Calculated properties

ilmenite-type CaSnO3, Ir on the Sn site (IrSn), site fraction 1/8 by HSE06 -> calculated gap between filled and empty levels 1.783 eV, net spin moment of the cell 1 μB, largest spin moment on one atom 0.747 μB
Sr2CaSnTe4 in P2/m, #10, neutral Sr vacancy (VSr) (site 2 of 2), 32 atoms/cell by DD-r²SCANH -> calculated gap between filled and empty levels 0.000 eV
Ge5Se2Te3 in Cm, #8, neutral Ge vacancy (VGe) (site 5 of 5), 30 atoms/cell by HSE06 -> calculated gap between filled and empty levels 0.000 eV
InAl3BAs5 in R3m, #160, Pb on the In site (PbIn), site fraction 1/4 by HSE06 (remark: doubtful: a missing or small moment may come from starting with too little spin, or none) -> calculated gap between filled and empty levels 0.000 eV, net spin moment of the cell 0.000 μB, largest spin moment on one atom 0.000 μB
Bi3Te2S in P-3m1, #164 by r²SCAN+rVV10+SOC -> calculated gap between filled and empty levels 0.076 eV
Ga3NPAs in P3m1, #156, neutral H interstitial (H_{i}), 48 atoms/cell by PBE0 -> calculated gap between filled and empty levels 0.000 eV
PtS in P42/m, Si substituting for S, 12.5% Si by AM05 -> calculated gap between filled and empty levels 0.064 eV
Cd4Zn4SeO7 in Cm, #8, closely spaced dopants by PBEsol -> calculated gap between filled and empty levels 0.043 eV
SnGeS2Se2 in P21/m, #11, In on the Sn site (InSn), site fraction 1/4 by DD-r²SCANH -> calculated gap between filled and empty levels 0.000 eV, largest spin moment on one atom 0.240 μB
YGa2AlN4 in Pmm2, #25, neutral Ga vacancy (VGa), 32 atoms/cell by r2SCAN -> calculated gap between filled and empty levels 0.501 eV
Ti2Fe3As2 in R3m, #160, Y on the Ti site (YTi) (13-fold site), 25% Y substitution by r²SCAN+rVV10 (remark: doubtful: the moment doesn't fit the electron count, so bands are partly filled on this k-mesh) -> calculated gap between filled and empty levels 0.000 eV
Si11C in Pmm2, #25 by vdW-DF-cx -> calculated gap between filled and empty levels 0.000 eV
MgZr3O in Pm-3m, #221, B on the O site (BO), site fraction 1/8 by AM05 -> calculated gap between filled and empty levels 0.000 eV
stannite Cu2CdSnTe4, S on the Te site (STe), 12.5% S substitution by PBEsol -> calculated gap between filled and empty levels 0.000 eV
Ti3Si5C8 in R3m, #160, Ge on the C site (GeC) (site 5 of 8), 12.5% Ge substitution by r2SCAN -> calculated gap between filled and empty levels 0.000 eV
Mg2Cd4Se5Te in P3m1, #156, Zn on the Mg site (ZnMg) (next to 3 Se and 1 Te), site fraction 1/8 by LDA -> calculated gap between filled and empty levels 0.182 eV